DFT results

* β-Si$_{3}$N$_{4}$(0001) surface terminated with 6.0 NH$_{2}$ and 6.0 NH per nm², band of the C-C stretch of CH bonded to two C and Hf (mixed with the bend of CH bonded to two C and Hf; C-C stretch of CH3 bonded to C; the highest in wavenumber of 3 such; one mode per cell) at the reacting site after the step N-H* + Hf(MeCp)2Me(OMe) → N-Hf(MeCp)2(OMe)* + CH4, supercell cross-section 1.5 nm²: r²SCAN+rVV10 (remark: the product may have lower forms) bond length averaged over the stretching bonds 1.414 Å, Cartesian interatomic force constant along the bond 28.9 eV/Å², share of the assigned vibration in the band 45 %
* Si3≡Si• dangling bond near the HfSiO$_{4}$/Si(001) interface, 0.5 Å into the Si from interface 2, the lower (001) face of Si against HfSiO4, total charge 0, reaction: Si• + HF → Si-F + H: hybrid DFT (HSE06) (remark: one path at one site in one model; the released atom ends up bonded, not free; not checked against measurements) formation energy of the initial state from the neutral dangling bond and gas-phase HF -0.22 eV, E$_{TS}$ relative to neutral DB + HF(g) 1.22 eV, formation energy of the final state from the neutral dangling bond and gas-phase HF -0.42 eV